According to PBE, β-trisilicon tetranitride (0001) (#176) (5.9 Å thick film) has an average distance from each atom to its closest neighbor of 1.669 Å, a distance between the top and bottom atomic planes of the slab of 4.849 Å and a separation of the closest pair of atoms of 1.616 Å. According to LDA, a neutral Ti antisite on the Sn site (TiSn) in monoclinic TiSnTe4 (#10) (24-atom simulation cell) has a DOS within ~0.4 eV of EF of 0.545 states/eV per atom.